| formula | space group | case | method | remark | result |
|---|---|---|---|---|---|
| Al₃YN₄ | Cm | P on the Al site, chemically ordered alloy, 2a site, 4 N neighbors, mean bond length 1.96 Å | DD-RSH-CAM | this charge state isn't settled | nearest-neighbour P–N distance, charge state -3 1.76 angstrom; P displacement from the ideal lattice site, charge state -3 0.80 angstrom; nearest-neighbour P–N distance, charge state -4 1.84 angstrom; P displacement from the ideal lattice site, charge state -4 0.91 angstrom |
| Ca-doped polar orthorhombic ZrO₂ (Pca2₁) with Ca on 3.12% of cation sites and charge-compensating vacancies on 1.56% of O sites | - | zero stress, one Zr₃₁CaO₆₃ SQS supercell, coherent switching path through the t-phase | r2SCAN meta-GGA | not checked against measurements | ferroelectric switching energy barrier 31.0 meV per formula unit; total energy change on polarization reversal with the dopant configuration frozen 13.3 meV per formula unit; Ps along c (ΔP/2) 46.7 μC/cm2 |